Computed values

With r2SCAN with a full core hole, we obtain for the O atom (of those within 4 Å) whose 1s level changes most at an O vacancy (charge 0) in amorphous In-Zn oxide (In:Zn = 1:1) (remark: such values missed their lab check; a learned potential made the glass; some sites may ionize in a larger cell; some sites aren't minima in HSE06; some sites include a lasting rearrangement of the glass) a centroid of the O K-edge absorption (over 528 to 548 eV, with 1 eV broadening, calibrated to ZnO's measured peak, mean over 15 sites) of 538.35 eV, a centroid of the O K-edge absorption (over 528 to 548 eV, with 1 eV broadening, calibrated to ZnO's measured peak, lowest of 15 sites) of 537.92 eV, a centroid of the O K-edge absorption (over 528 to 548 eV, with 1 eV broadening, calibrated to ZnO's measured peak, highest of 15 sites) of 538.79 eV, a scatter (1σ) of the centroid of the O K-edge absorption (over 15 sites) of 0.22 eV, a centroid of the O K-edge absorption (over 528 to 548 eV, with 1 eV broadening, calibrated to ZnO's measured peak, mean over the 5 sites where it's bonded to 2 In and 2 Zn) of 538.36 eV and a centroid of the O K-edge absorption (over 528 to 548 eV, with 1 eV broadening, calibrated to ZnO's measured peak, mean over the 5 sites where it's bonded to 1 In and 3 Zn) of 538.46 eV.
With LAK on r2SCAN geometries, we obtain for a Ga atom (neighbours O at 1.84, 1.85, 1.86 and 1.95 Å; nearest metal Ga at 2.95 Å; 2.09 Å from the defect) at an O vacancy (charge +1; the missing O was bonded to 4 Ga; nearest metals Ga at 1.7 Å, Ga at 2.1 Å, Ga at 2.2 Å, Ga at 2.3 Å and Ga at 3.3 Å) in glassy Ga2O3 (remark: not checked against measurements; a learned potential made the glass; the isotropic part lacks core polarization; this form is never the stable one in HSE06) an isotropic ⁶⁹Ga hyperfine coupling of 91.0 MHz, a principal ⁶⁹Ga hyperfine value (smallest in size) of 78.0 MHz, a principal ⁶⁹Ga hyperfine value (middle in size) of 79.0 MHz and a principal ⁶⁹Ga hyperfine value (largest in size) of 115 MHz.